## Sc₇NCl₁₂ (space group No. 148)
r²SCAN results
states at the Fermi level per eV per atom of its element (Sc 3d): 0.42
states at the Fermi level per eV per atom of its element (N 2p): 0.002
states at the Fermi level per eV per atom of its element (Cl 3p): 0.015

## Pd₂YBa (space group No. 123)
r²SCAN results
states at the Fermi level per eV per atom of its element (Ba 5d): 0.57
states at the Fermi level per eV per atom of its element (Y 4d): 0.60
states at the Fermi level per eV per atom of its element (Pd 4d): 0.095